With HSE06, we obtain for the sulfur-nitrogen pair (S_C–N_C) in 4H-carborundum (4H polytype, charge 0, spin 1/2, on the hexagonal site of C and the quasi-cubic site of C, about Cs symmetry, nucleus: Si with 3 C at 1.84 Å and 1 S at 2.33 Å, with the most spin) (remark: probably depends on the cell's size; the isotropic part lacks core polarization) a ²⁹Si A-tensor principal component of least magnitude of -34.4 MHz, a ²⁹Si hyperfine parameter A2 (principal values ordered by magnitude) of -34.5 MHz and a ²⁹Si A-tensor eigenvalue of greatest magnitude of -117 MHz.